First-principles data

compound & case & method & remark & result \\
\hline
hydroxylated m-HfO$_{2}$(-111) with terminal and bridging OH coverages of 2.3 and 2.3 nm⁻² & surface O atom (bonded to 3 Hf, and to Ta of the adsorbate; 1.3 Å below the adsorbate-free surface's top heavy atom) beside the adsorbed product of the step O-H* + Ta(NtBu)(NEt2)3 → O-Ta(NtBu)(NEt2)2* + HNEt2, coverage 0.76 per nm² & HSE06 ΔSCF on r²SCAN+rVV10 geometries & its lab check passed, but had no case like this; the product may have lower forms & BE(O 1s) relative to E$_{vac}$ of the surface prior to adsorption (single-line experimental calibration) 535.23 eV; O 1s relative binding energy (substrate line set to zero) 0.04 eV \\
(101) face of alpha-cristobalite SiO$_{2}$ carrying 4.9 hydroxyls per square nanometre as single silanols & O atom (in HORu; bonded to H and Ru; accepting an H bond from O) of the adsorbed product of the step O-Ru(EtCp)* + H2O + H2O → O-Ru(OH)* + EtCpH + H2O (earlier: Ru(EtCp)(dmpd) binds at O-H and loses dmpd as Hdmpd; dmpd = 2,4-dimethylpentadienyl), coverage 0.61 per nm² & PBEsol ΔSCF on r²SCAN+rVV10 geometries & its lab check passed, but had no case like this; the product may have lower forms & BE(O 1s) relative to E$_{vac}$ of the surface prior to adsorption (single-line experimental calibration) 537.86 eV; O 1s relative binding energy (substrate line set to zero) -0.08 eV \\
hydroxylated α-Al$_{2}$O$_{3}$ (0001) facet with bridge-bonded OH at a surface concentration of 15.3/nm² & surface O atom (bonded to H and 2 Al, and to Ga of the adsorbate; donating 2 H bonds to O; 0.2 Å above the adsorbate-free surface's top heavy atom; one of 2 alike) beside reacted Ga2Cl6 (split into 2 × Cl3Ga (on O)), coverage 0.73 per nm² & r²SCAN ΔSCF on r²SCAN+rVV10 geometries & its lab check passed, but had no case like this; other products may be lower & BE(O 1s) relative to E$_{vac}$ of the surface prior to adsorption (single-line experimental calibration) 536.48 eV; O 1s relative binding energy (substrate line set to zero) 2.24 eV; initial-state contribution to the O 1s core-level shift relative to the substrate peak 2.07 eV; core-hole screening contribution to the O 1s BE shift relative to the substrate signal 0.17 eV \\